According to r²SCAN, Ta5MoN6 (space group P-6m2) (+2.4% biaxial strain in the (0001) plane, other dimensions held) has a mean distance to the nearest neighbour of 2.250 Å, a shortest distance from Mo to its first shell of neighbours of 2.239 Å and a longest distance from Mo to its first shell of neighbours of 2.239 Å.
At the DFT-LDA level, Cd<sub>2</sub>VAsO<sub>7</sub> (space group C2/m) (applied [100]–[010] shear of +1.8%) shows a mean distance to the nearest neighbour of 1.787 Å, a shortest distance from Cd to its first shell of neighbours of 2.190 Å and a longest distance from Cd to its first shell of neighbours of 2.331 Å.
According to GGA-PBEsol, TiNbN<sub>2</sub> (space group P4/mmm) (applied [110]–[001] shear of +3%) has a mean distance to the nearest neighbour of 2.147 Å, a shortest distance from Ti to its first shell of neighbours of 2.147 Å and a longest distance from Ti to its first shell of neighbours of 2.155 Å.
According to rev-vdW-DF2, CdSnO<sub>2</sub> (space group P4mm) (with the lattice vectors of PbSnO<sub>2</sub>) has a mean distance to the nearest neighbour of 2.214 Å and a mean distance from the Cd site to its 4 nearest neighbours of 2.229 Å.
According to GGA-PBEsol, Mg<sub>3</sub>InGaO<sub>6</sub> (space group R3m) (-4.5% [0001] uniaxial strain, lateral dimensions fixed) has a mean distance to the nearest neighbour of 1.928 Å, a shortest distance from O to its first shell of neighbours of 1.877 Å and a longest distance from O to its first shell of neighbours of 2.168 Å.
At the GGA-PBEsol level, WNbCN (space group I-4m2) (with the lattice vectors of WCrCN) shows a mean distance to the nearest neighbour of 2.102 Å and a mean distance from the Nb site to its 6 nearest neighbours of 2.114 Å.
According to PBE+D3(BJ), BiNbC<sub>2</sub> (space group R3m) (with the lattice vectors of BiVC<sub>2</sub>) has a mean distance to the nearest neighbour of 2.084 Å and a mean distance from the Nb site to its 4 nearest neighbours of 2.023 Å.
According to r²SCAN, Ga2Al2SnO8 (space group C2/m) (+2% biaxial strain in the (100) plane, other dimensions held) has a mean distance to the nearest neighbour of 1.862 Å, a shortest distance from Ga to its first shell of neighbours of 1.950 Å and a longest distance from Ga to its first shell of neighbours of 2.108 Å.
At the GGA-PBEsol level, HfNiSi<sub>2</sub> (space group Pmn2<sub>1</sub>) (ε<sub>biax</sub> = +1.5% in the (001) plane, all other strains zero) shows a mean distance to the nearest neighbour of 2.462 Å, a shortest distance from Ni to its first shell of neighbours of 2.380 Å and a longest distance from Ni to its first shell of neighbours of 2.589 Å.
According to GGA-PBE, Fe3CoNi8 (space group P2/m) (+2.25% uniaxial strain along [001], other dimensions held) has a mean distance to the nearest neighbour of 2.507 Å, a shortest distance from Fe to its first shell of neighbours of 2.497 Å and a longest distance from Fe to its first shell of neighbours of 2.579 Å.
At the GGA-PBEsol level, GaBO<sub>2</sub>S (space group Ima2) (applied [010]–[001] shear of +1.2%) shows a mean distance to the nearest neighbour of 1.668 Å, a shortest distance from B to its first shell of neighbours of 1.366 Å and a longest distance from B to its first shell of neighbours of 1.411 Å.
According to GGA-PBE, MnPtAs (space group F-43m) (with the lattice vectors of MnPtSb) has a mean distance to the nearest neighbour of 2.697 Å and a mean distance from the As site to its 4 nearest neighbours of 2.697 Å.
At the GGA-PBEsol level, Au<sub>4</sub>Ag<sub>5</sub>Sn<sub>3</sub> (space group P3m1) (ε<sub>biax</sub> = +2.4% in the (0001) plane, all other strains zero) shows a mean distance to the nearest neighbour of 2.864 Å, a shortest distance from Au to its first shell of neighbours of 2.805 Å and a longest distance from Au to its first shell of neighbours of 3.486 Å.
At the GGA-PBEsol level, Cs<sub>2</sub>Zn<sub>3</sub>GeAs<sub>4</sub> (space group C222) (with the lattice vectors of Rb<sub>2</sub>Zn<sub>3</sub>GeAs<sub>4</sub>) shows a mean distance to the nearest neighbour of 2.723 Å and a mean distance from the Cs site to its 20 nearest neighbours of 3.911 Å.
According to GGA-PBE, Sc<sub>2</sub>InAl<sub>3</sub>N<sub>6</sub> (space group Amm2) (with the lattice vectors of Sc<sub>2</sub>InGa<sub>3</sub>N<sub>6</sub>) has a mean distance to the nearest neighbour of 2.079 Å and a mean distance from the Al site to its 6 nearest neighbours of 2.197 Å.
At the GGA-PBEsol level, CoNi4Pd5 (space group P-6m2) (on the lattice of CoNi4Cu5) shows a mean distance to the nearest neighbour of 2.461 Å and a mean distance from the Pd site to its 12 nearest neighbours of 2.478 Å.
According to GGA-PBEsol, Ta<sub>3</sub>NbSe<sub>16</sub>I<sub>2</sub> (space group F222) (+2% [001] uniaxial strain, lateral dimensions fixed) has a mean distance to the nearest neighbour of 2.524 Å, a shortest distance from Ta to its first shell of neighbours of 2.581 Å and a longest distance from Ta to its first shell of neighbours of 2.705 Å.
According to GGA-PBEsol, Ca<sub>2</sub>SrIrO<sub>6</sub> (space group Fm-3m) (with the lattice vectors of Ba<sub>2</sub>SrIrO<sub>6</sub>) has a mean distance to the nearest neighbour of 2.188 Å and a mean distance from the Ca site to its 12 nearest neighbours of 3.030 Å.
At the GGA-PBE level, SnGe<sub>2</sub>SiO<sub>8</sub> (space group Pmmm) (ε<sub>biax</sub> = +1.5% in the (001) plane, all other strains zero) shows a mean distance to the nearest neighbour of 1.915 Å, a shortest distance from O to its first shell of neighbours of 1.867 Å and a longest distance from O to its first shell of neighbours of 2.016 Å.
At the GGA-PBE level, zinc-blende GaSb (+1.5% [110] uniaxial strain, lateral dimensions fixed) shows a mean distance to the nearest neighbour of 2.699 Å, a shortest distance from Ga to its first shell of neighbours of 2.699 Å and a longest distance from Ga to its first shell of neighbours of 2.711 Å.
At the GGA-PBEsol level, GaBNSb (space group P3m1) (applied [11-20]–[1-100] shear of +1.8%) shows a mean distance to the nearest neighbour of 1.853 Å, a shortest distance from B to its first shell of neighbours of 1.555 Å and a longest distance from B to its first shell of neighbours of 1.555 Å.
At the GGA-PBEsol level, Li<sub>2</sub>Ni<sub>3</sub>Ga (space group R-3m) (ε<sub>biax</sub> = +2% in the (10-10) plane, all other strains zero) shows a mean distance to the nearest neighbour of 2.517 Å, a shortest distance from Ga to its first shell of neighbours of 2.409 Å and a longest distance from Ga to its first shell of neighbours of 2.421 Å.
According to PBE+D3(BJ), GaVS2Se2 (space group P2/m) (+3.6% shear strain between [010] and [100]) has a mean distance to the nearest neighbour of 2.416 Å, a shortest distance from V to its first shell of neighbours of 2.342 Å and a longest distance from V to its first shell of neighbours of 2.485 Å.
According to GGA-PBE, TaN (space group P-6m2) (with the lattice vectors of WN) has a mean distance to the nearest neighbour of 2.201 Å and a mean distance from the Ta site to its 6 nearest neighbours of 2.201 Å.
At the GGA-PBE level, NaCl-type ZrB (with the lattice vectors of ZrC) shows a mean distance to the nearest neighbour of 2.355 Å and a mean distance from the B site to its 6 nearest neighbours of 2.355 Å.
According to GGA-PBEsol, PdNiGeSi (space group Pmn2<sub>1</sub>) (ε<sub>biax</sub> = -3% in the (001) plane, all other strains zero) has a mean distance to the nearest neighbour of 2.327 Å, a shortest distance from Ni to its first shell of neighbours of 2.361 Å and a longest distance from Ni to its first shell of neighbours of 2.837 Å.
According to r²SCAN, TiWO<sub>4</sub> (space group I-4m2) (ε<sub>biax</sub> = -2.25% in the (001) plane, all other strains zero) has a mean distance to the nearest neighbour of 1.908 Å, a shortest distance from O to its first shell of neighbours of 1.907 Å and a longest distance from O to its first shell of neighbours of 2.113 Å.
According to GGA-PBEsol, rock-salt SnTe (space group Fm-3m) (on the lattice of PbTe) has a mean distance to the nearest neighbour of 3.221 Å and a mean distance from the Sn site to its 6 nearest neighbours of 3.221 Å.
At the GGA-PBE level, Nb<sub>3</sub>VC<sub>2</sub> (space group P3m1) (applied [0001]–[11-20] shear of +2.4%) shows a mean distance to the nearest neighbour of 2.145 Å, a shortest distance from V to its first shell of neighbours of 2.069 Å and a longest distance from V to its first shell of neighbours of 2.079 Å.
According to GGA-PBEsol, In<sub>2</sub>GaAlP<sub>4</sub> (space group R3m) (with the lattice vectors of In<sub>2</sub>GaAlAs<sub>4</sub>) has a mean distance to the nearest neighbour of 2.504 Å and a mean distance from the P site to its 4 nearest neighbours of 2.550 Å.
At the GGA-PBE level, WMoN<sub>2</sub> (space group P3m1) (ε<sub>biax</sub> = +3% in the (10-10) plane, all other strains zero) shows a mean distance to the nearest neighbour of 2.061 Å, a shortest distance from W to its first shell of neighbours of 2.040 Å and a longest distance from W to its first shell of neighbours of 2.113 Å.
At the GGA-PBE level, hexagonal CsMgCl3 (space group P63/mmc) (-3.6% biaxial strain in the (0001) plane, other dimensions held) shows a mean distance to the nearest neighbour of 2.725 Å, a shortest distance from Cs to its first shell of neighbours of 3.591 Å and a longest distance from Cs to its first shell of neighbours of 3.816 Å.